γ''-NbNi3 [I4/mmm] by AM05 → mean density of states in a window of roughly ±0.2 eV centred on E_F 0.420 states/eV per atom, average Fermi velocity 4.014 10⁵ m/s
orthorhombic PtTaHf₂Si₄ [No. 25] by MS2 → mean density of states in a window of roughly ±0.2 eV centred on E_F 0.533 states/eV per atom
monoclinic BiSnAu [No. 5] by HSE06 → mean density of states in a window of roughly ±0.2 eV centred on E_F 0.384 states/eV per atom
orthorhombic Cu₄Ni₃Ru [No. 35], +1.12% shear deformation between [010] and [100] by HSE06 → mean density of states in a window of roughly ±0.2 eV centred on E_F 0.295 states/eV per atom, DOS spin polarization near E_F -19.83 %, maximum atom-resolved spin moment 1.470 μ_B
tetragonal Au₂MnSc [No. 123], cell parameters taken from ScMnPt₂ by LDA → mean density of states in a window of roughly ±0.2 eV centred on E_F 0.830 states/eV per atom, average Fermi velocity 3.744 10⁵ m/s, DOS spin polarization near E_F -74.70 %, maximum atom-resolved spin moment 2.580 μ_B
tetragonal Al₃AgPr [No. 107] by PBEsol+U → mean density of states in a window of roughly ±0.2 eV centred on E_F 3.007 states/eV per atom, DOS spin polarization near E_F 90.84 %, maximum atom-resolved spin moment 1.889 μ_B
tetragonal Ga₂AuRuLa [No. 129] by HSE06 → mean density of states in a window of roughly ±0.2 eV centred on E_F 0.584 states/eV per atom
FeCo3Pd [P21/m] by r²SCAN → mean density of states in a window of roughly ±0.2 eV centred on E_F 0.704 states/eV per atom, DOS spin polarization near E_F -56.94 %, maximum atom-resolved spin moment 3.104 μ_B